Within rev-vdW-DF2, the reaction Mo(CH2CHCH2)Cp(CO)2* → MoCp(CO)2* + CH2CHCH2* on Mo(110) precovered with 4.6 NH per nm² (supercell area of 1.75 nm²) (remark: the barrier may be too high, as the path starts above the reactants' lowest state; the saddle has no imaginary mode on a rigid slab) is found to have a Mo-C distance in the transition state (breaking bond) of 3.31 Å, a net Bader charge on the adsorbate in the transition state of -2.65 e and a zero-point correction to the forward barrier of 0.04 eV.